the gas-phase reaction SiF3(OiPr) → SiHF3 + Me2CO; CCSD(T)//PBE0-D3(BJ) (remark: not checked against measurements); activation enthalpy at 298 K (one step) 297.8 kJ/mol
gas-phase ligand exchange between Ni(CH2CHCH2)Cp and Si2H6 to form NiHCp and CH2CHCH2SiH2SiH3; r²SCAN-D4//ωB97X-D3(BJ) (remark: not checked against measurements; the saddle lies below the separated products); activation enthalpy at 298 K (from separated reactants, triplet path) 107.8 kJ/mol
gas-phase reaction WF4 + H2 → WHF3 + HF; PBE0-D3(BJ) (remark: not checked against measurements; the products need a change of spin; oxidative addition wasn't searched); activation enthalpy at 298 K (one step, from separated reactants) 117.4 kJ/mol; activation entropy at 298 K and 1 bar (one step, from separated reactants) -110 J/(mol K)
gas-phase reaction CH3CH(CH3)NCCH2 → CH3CHCH2 + CH2CNH; optB88-vdW//ωB97M-V (remark: the same calculation in ωB97M-V missed its lab check on main-group barriers); activation enthalpy at 298 K (one step) 221.3 kJ/mol